Calculated properties

La₂PdGa₂ (C2/m) was studied in DFT (r2SCAN), where its elastic stiffness constant C11 equals 81.5 GPa, its elastic stiffness constant C12 equals 53.3 GPa, its elastic stiffness constant C13 equals 50.7 GPa, its elastic stiffness constant C22 equals 121 GPa, its elastic stiffness constant C23 equals 55.2 GPa and its elastic stiffness constant C33 equals 117 GPa. Within DFT (r2SCAN), WCo7 (Fm-3m) is found to have a plasma frequency of 4.20 eV, a root-mean-square Fermi velocity of 2.84 ×10⁵ m/s, an electrical resistivity times electron MFP of 9.44 ×10⁻¹⁶ Ω m² and a transport spin polarization P_t of -37 %. V₂PdPt₅ (Pbam) was studied in DFT (r2SCAN), where its average Bader volume of V equals 9.3 Å3, its average Bader volume of Pd equals 14.8 Å3 and its average Bader volume of Pt equals 16.9 Å3. Y₃MgRh₂ (Ibam) was studied in DFT (r2SCAN), where its σ_abs/V for a small spherical nanoparticle in water at λ = 400–700 nm equals 21 μm²/μm³ and its σ_abs/V for a small spherical nanoparticle in water at λ = 700–1350 nm equals 4.9 μm²/μm³. Ba2RuN3 (Cmce) was studied in DFT (r2SCAN), where its worst-axis ρ_0λ equals 91.7 ×10⁻¹⁶ Ω m² and its transport spin polarization P_t equals 1 %. Within DFT (r2SCAN), Ca₂Zn₂Al (Immm) is found to have an interband contribution to ε_2 at 0.5 eV of 30, an interband contribution to ε_2 at 0.75 eV of 34, an interband contribution to ε_2 at 1 eV of 42, an interband contribution to ε_2 at 1.25 eV of 39, an interband contribution to ε_2 at 1.5 eV of 29 and an interband contribution to ε_2 at 2 eV of 15. Ti5NbGa3 (P63/mcm) was studied in DFT (r2SCAN), where its first-neighbor distance r(Ti–Ga) equals 2.61 angstrom, its distance between nearest niobium atoms equals 2.72 angstrom and its distance between nearest titanium atoms equals 2.72 angstrom. Measurements on TaN (phase not stated) find a bulk modulus of 288 GPa. tantalum nitride (I4₁md) was studied in DFT (r2SCAN), where its K_0 equals 359 GPa. Within r2SCAN+rVV10, KMo3Te3 (P63/m) (remark: metallic, and in good metals electrons carry most of the heat) is found to have a ratio of bulk to shear moduli (K/G) of 1.58, a speed of longitudinal sound waves of 3.22 km s⁻¹, a transverse sound velocity of 1.88 km s⁻¹, an average sound velocity of 2.09 km s⁻¹, a Debye temperature of 209 K and a glass limit of κ_lat of 0.44 W m⁻¹ K⁻¹. Within DFT (r2SCAN), Ti5Co3 (P4/mmm) is found to have a modulus of rigidity (G) of 80.0 GPa, an elastic modulus of 202 GPa, a Poisson's ratio σ of 0.26, a volumetric mass density of 6.09 g/cm³, a bulk modulus −V(∂P/∂V) of 143 GPa and a universal elastic anisotropy (A_U) of 0.11. Within DFT (r2SCAN), Ag₃In (Pmmn) is found to have a reflection dip wavelength λ_dip of 520 nm and a reflectance R(λ_dip) of 52 %. Sr₂Zn₄In₃Ge (P4̄m2) was studied in DFT (r2SCAN), where its first-neighbor distance r(Zn–In) equals 2.65 angstrom, its first-neighbor distance r(Zn–Ge) equals 2.71 angstrom and its first-neighbor distance r(Sr–Zn) equals 3.45 angstrom. CsAgCrCl6 (C2) was studied in r2SCAN+U+rVV10 shifted to the HSE06 gap, where its long-wavelength index of refraction equals 1.91, its electronic dielectric constant equals 3.64, its optical constant n at 589 nm equals 2.17, its birefringence in the long-wavelength limit equals 0.298, its optical anisotropy Δn (589 nm) equals 0.786 and its direct optical absorption onset E_onset at 1 μm⁻¹ equals 1.61 eV. Within DFT (r2SCAN), Ti₅MnRu₄ (P4/mmm) is found to have a magnetic moment per atom of 0.06 μ_B/atom. Within DFT (r2SCAN), CaScAu2 (P4/mmm) is found to have an interband contribution to ε_2 at 0.5 eV of 31, an interband contribution to ε_2 at 0.75 eV of 20, an interband contribution to ε_2 at 1 eV of 12, an interband contribution to ε_2 at 1.25 eV of 7.8, an interband contribution to ε_2 at 1.5 eV of 5.4 and an interband contribution to ε_2 at 2 eV of 4.0. WRh₆Zn₅ (Cmmm) was studied in DFT (r2SCAN), where its average Bader volume of W equals 13.1 Å3, its average Bader volume of Rh equals 16.2 Å3 and its average Bader volume of Zn equals 10.6 Å3. Ba₄Fe₃Se₁₀ (P2₁/c) was studied in r2SCAN+rVV10, where its effective mass of electrons at an angle of 2° to the crystallographic a axis equals 4.4 m_e, its electron m* (∥ b) equals 5.2 m_e and its electron effective mass at 2° from c* equals 26 m_e. TlUF₅ (P2₁/c) was studied in r2SCAN+U, where its magnetic moment per atom equals 0.29 μ_B/atom. Na₃CrV₂Te₆ (C2/m) was studied in hybrid DFT (HSE06), where its calculated single-spin-channel band gap equals 1.39 eV. Within DFT (r2SCAN), LuSc₂Pd₄Si₄ (Immm) is found to have a reflectivity for light of wavelength 450 nm of 45 %, a reflectivity for light of wavelength 550 nm of 48 %, a reflectivity for light of wavelength 633 nm of 50 % and a reflectivity for light of wavelength 650 nm of 50 %. YPt2Ag (I4/mmm) was studied in DFT (r2SCAN), where its interband ε_2 averaged over 800–2500 nm equals 16. KCON₅ (P2₁/c) was studied in r2SCAN shifted to the HSE06 gap, where its long-wavelength index of refraction equals 2.00, its electronic dielectric constant equals 4.00, its optical constant n at 589 nm equals 2.52, its birefringence in the long-wavelength limit equals 0.937, its optical anisotropy Δn (589 nm) equals 1.876 and its direct optical absorption onset E_onset at 1 μm⁻¹ equals 2.41 eV. CuGaTeSe (Cc) was studied in r2SCAN+rVV10, where its magnitude of the Ga quadrupole coupling constant equals 1.61 MHz, its highest NQR transition frequency for Ga equals 0.849 MHz, its Te-site V_zz equals -28.1 ×10²¹ V/m², its (V_xx − V_yy)/V_zz at the Te site equals 0.66, its Se-site V_zz equals -16.0 ×10²¹ V/m² and its (V_xx − V_yy)/V_zz at the Se site equals 0.88. Within r2SCAN+U, MoO(PO₄) (Cc) is found to have an electron band mass of 1.60 m_e. Within DFT (r2SCAN), the Mössbauer hyperfine parameters of 119Sn in YGa₂Sn₂ (Cmcm) is found to have an average isomer shift relative to CaSnO₃ or SnO₂ of 2.42 mm/s. Within r2SCAN+U, NiGeIrO₆ (P3̄1c) is found to have a modulus of the Ni atomic spin moment with SO coupling of 1.70 Bohr magnetons, a modulus of the Ir atomic spin moment with SO coupling of 0.89 Bohr magnetons and a modulus of the O atomic spin moment with SO coupling of 0.14 Bohr magnetons. CsZnScTe3 (Cmcm) was studied in r2SCAN+rVV10 shifted to the HSE06 gap, where its refractive index n_a at 589 nm equals 3.22, its refractive index along the b axis at 589 nm equals 2.75 and its refractive index along the c axis at 589 nm equals 3.32. Within DFT (r2SCAN), MgZr₂Ni₂ (P4/mbm) is found to have an average Bader volume of Mg of 7.0 Å3, an average Bader volume of Zr of 16.4 Å3 and an average Bader volume of Ni of 22.8 Å3. Tl₂VHCl₆ (P2₁/c) was studied in r2SCAN+U+rVV10, where its site-averaged V spin moment (incl. induced contributions) equals 2 Bohr magnetons. Cd₄Be₃Si₃O₁₂Te (P4̄3n) was studied in DFT (r2SCAN), where its convex hull distance ΔE_hull equals 0.0 meV per atom, its crystal binding energy relative to isolated atoms equals 5.27 eV atom⁻¹, its volumetric mass density equals 4.61 g/cm³ and its E_form (SOC) equals -2.395 eV atom⁻¹. Within DFT (r2SCAN), RuSi (Pnma) is found to have an average Bader volume of Ru of 16.1 Å3 and an average Bader volume of Si of 10.8 Å3. Within DFT (r2SCAN), ErMgAg (P6̄2m) is found to have an interband contribution to ε_2 at 0.5 eV of 105, an interband contribution to ε_2 at 0.75 eV of 49, an interband contribution to ε_2 at 1 eV of 28, an interband contribution to ε_2 at 1.25 eV of 20, an interband contribution to ε_2 at 1.5 eV of 19 and an interband contribution to ε_2 at 2 eV of 16.